DFT results

According to PBEsol, the (10-10) surface plane of 2H-germanium (3.5 Å thick hydrogen-passivated film) has a distance between the film's outermost nuclei other than H of 1.073 Å and a shortest distance between two atoms other than H of 2.431 Å. At the r2SCAN level, the (110) surface plane of SiGe (Imm2, no. 44) (3.4 Å thick hydrogen-passivated film) shows a distance between the film's outermost nuclei other than H of 1.191 Å and a shortest distance between two atoms other than H of 2.360 Å. According to r2SCAN, the (110) surface plane of GeSi3 (Cmcm, no. 63) (6.3 Å thick hydrogen-passivated film) has a distance between the film's outermost nuclei other than H of 3.876 Å and a shortest distance between two atoms other than H of 2.344 Å. At the PBEsol level, the (10-10) surface plane of Ge3Si (P63mc, no. 186) (6.9 Å thick hydrogen-passivated film) shows a distance between the film's outermost nuclei other than H of 5.676 Å and a shortest distance between two atoms other than H of 2.390 Å. At the PBEsol level, the (010) surface plane of SnSi3 (Fmm2, no. 42) (14.4 Å thick hydrogen-passivated film) shows a distance between the film's outermost nuclei other than H of 13.11 Å and a shortest distance between two atoms other than H of 2.358 Å. According to LDA, the (10-10) surface plane of 4H-silicon carbide (8.0 Å thick hydrogen-passivated film) has a distance between the film's outermost nuclei other than H of 7.048 Å and a shortest distance between two atoms other than H of 1.865 Å. According to PBEsol, the (11-20) surface plane of hexagonal diamond silicon (3.8 Å thick hydrogen-passivated film) has a distance between the film's outermost nuclei other than H of 1.888 Å and a shortest distance between two atoms other than H of 2.339 Å. At the PBEsol level, the (100) surface of SnGeSi (C2/m) (6.2 Å film, hydrogen-capped) shows a distance between the film's outermost nuclei other than H of 3.968 Å and a shortest distance between two atoms other than H of 2.392 Å.